Simulation summary

PBEsol predicts that SrMoTeO6 (P312) (remark: doubtful) has a calculated electronic band gap of 1.19 eV.